First-principles data

The band of the Si-O stretch of OH bonded to Si (mixed with the bend of OH bonded to Si; motion of the slab's own bonds; 6 modes per cell) at the reacting site before the step La-O-H* + HfCl4 → La-O-HfCl3* + HCl (earlier: LaCp3 binds at O-H and loses Cp as CpH, then H2O replaces the grafted group's Cp with OH, releasing CpH (twice)) on α-cristobalite SiO2(101) surface with 4.9 single silanol groups per nm² (slab model with a cell area of 1.6 nm²) was studied in r²SCAN+rVV10 (remark: other bonds also changed, which the equation doesn't show), where its ⟨d⟩ of the stretching bonds equals 1.635 Å, its Cartesian interatomic force constant along the bond equals 25.6 eV/Å² and its weight of the assigned motion in the band equals 50 %.
Within r²SCAN+rVV10, the band of the antisymmetric Hf-O stretch of O bonded to three Hf and Mo (one mode per cell) at the reacting site after the step MoCl5 → MoCl4* + Cl* on pristine m-HfO2(-111) surface (slab model with a cell area of 1.3 nm²) (remark: the product may have lower forms) is found to have a ⟨d⟩ of the stretching bonds of 2.128 Å and a Cartesian interatomic force constant along the bond of 6.0 eV/Å².
The band of the W-F stretch of F bonded to W (one mode per cell) at the reacting site after the step WF6 → WF5* + F* on uncovered (110) face of molybdenum (slab model with a cell area of 1.1 nm²) was studied in DFT (PBEsol) (remark: the product may have lower forms), where its ⟨d⟩ of the stretching bonds equals 1.912 Å.
The band of the O-H stretch of hydrogen-bonded OH bonded to Ga and In (the lower in wavenumber of 2 such; one mode per cell) at the reacting site before the step O-H* + O-SiH2(NEt2)* → (O)2SiH2* + HNEt2 (earlier: SiH2(NEt2)2 binds at O-H and loses NEt2 as HNEt2) on a-InGaZnO4 (6.9 OH/nm²) (slab model with a cell area of 1.2 nm²) was studied in r²SCAN+rVV10 (remark: one small patch, and a learned potential made the glass), where its ⟨d⟩ of the stretching bonds equals 0.989 Å, its Cartesian interatomic force constant along the bond equals 37.3 eV/Å² and its H···N hydrogen bond distance equals 1.96 Å.
The band of the O-H stretch of hydrogen-bonded OH bonded to three Al (the 3rd highest in wavenumber of 3 such; one mode per cell) at the reacting site after the step O-H* + SiMe3(NMe2) → O-SiMe3* + HNMe2 on hydroxylated (1-102) surface of α-Al2O3 at OH coverages of 4.1 nm⁻² (terminal) and 4.1 nm⁻² (bridging) (slab model with a cell area of 1.2 nm²) was studied in r²SCAN+rVV10 (remark: the product may have lower forms), where its ⟨d⟩ of the stretching bonds equals 1.016 Å, its Cartesian interatomic force constant along the bond equals 28.0 eV/Å² and its H···O hydrogen bond distance equals 1.63 Å.
Within r²SCAN+rVV10, the band of the Si-H stretch of SiH bonded to three Si (one mode per cell) at the reacting site after the step SiH3Cl(g) → SiH2Cl* + H* (at neighbouring atoms of two dimers in one row (bare Si and bare Ge)) on bare Si(001)-2×1 (slab model with a cell area of 2.4 nm²) (remark: the product may have lower forms) is found to have a ⟨d⟩ of the stretching bonds of 1.493 Å and a Cartesian interatomic force constant along the bond of 16.0 eV/Å².
The band of the Ru-C stretch of CH bonded to two C and Ru (mixed with the antisymmetric Ru-C stretch of C bonded to two C and three Ru; one mode per cell) at the reacting site after the step RuCp2 → C10H9Ru* + H* (RuCp2 dissociates at a C-H bond of a ring) on ruthenium(0001) carrying a quarter monolayer of oxygen in hcp hollows, (2×2) (slab model with a cell area of 1.0 nm²) was studied in r²SCAN+rVV10 (remark: the product may have lower forms), where its ⟨d⟩ of the stretching bonds equals 2.186 Å, its Cartesian interatomic force constant along the bond equals 6.2 eV/Å² and its weight of the assigned motion in the band equals 26 %.
The band of the N-H stretch of NH bonded to two Si (5 modes per cell) at the reacting site before the step N-H* + HfCl4 → N-HfCl3* + HCl on NH2/NH-terminated β-Si3N4(10-10) (4.5 NH2 nm⁻², 4.5 NH nm⁻²) (slab model with a cell area of 1.3 nm²) was studied in r²SCAN+rVV10, where its ⟨d⟩ of the stretching bonds equals 1.013 Å and its Cartesian interatomic force constant along the bond equals 41.1 eV/Å².
Within r²SCAN+rVV10, the band of the antisymmetric N-C stretch of CH3 bonded to N (mixed with the rock of CH3 bonded to N; the higher in wavenumber of 2 such; 4 modes per cell) at the reacting site after the step Hf(NMe2)4 → Hf(NMe2)3* + NMe2* on clean p(2×2)-reconstructed Ge(100) surface with asymmetric dimers (slab model with a cell area of 1.3 nm²) (remark: the product may have lower forms) is found to have a ⟨d⟩ of the stretching bonds of 1.454 Å, a Cartesian interatomic force constant along the bond of 19.6 eV/Å² and a weight of the assigned motion in the band of 77 %.
Within rev-vdW-DF2, the band of the antisymmetric C-H stretch of CH3 bonded to Si (the lower in wavenumber of 2 such; 4 modes per cell) at the reacting site after the step SiMe3(NMe2) → SiMe3* + NMe2* on uncovered (111) face of aluminum (slab model with a cell area of 1.1 nm²) (remark: the product may have lower forms) is found to have a ⟨d⟩ of the stretching bonds of 1.105 Å.
Within r²SCAN+rVV10, the band of the symmetric Si-C stretch of CH3 bonded to Si (one mode per cell) at the reacting site after the step SiMe3* → SiMe2* + Me* (earlier: SiMe3(NMe2) dissociates at its bond to NMe2) on uncovered (111) face of iridium (slab model with a cell area of 1.0 nm²) (remark: the product may have lower forms) is found to have a ⟨d⟩ of the stretching bonds of 1.884 Å and a Cartesian interatomic force constant along the bond of 13.1 eV/Å².
Within r²SCAN+rVV10, the band of the antisymmetric Si-C stretch of CH3 bonded to Si (mixed with the rock of CH3 bonded to Si; one mode per cell) at the reacting site after the step SiMe3(NMe2) → SiMe3* + NMe2* on bare (010) facet of β-phase Ga2O3 (slab model with a cell area of 1.4 nm²) (remark: the product may have lower forms) is found to have a ⟨d⟩ of the stretching bonds of 1.867 Å, a Cartesian interatomic force constant along the bond of 14.7 eV/Å² and a weight of the assigned motion in the band of 59 %.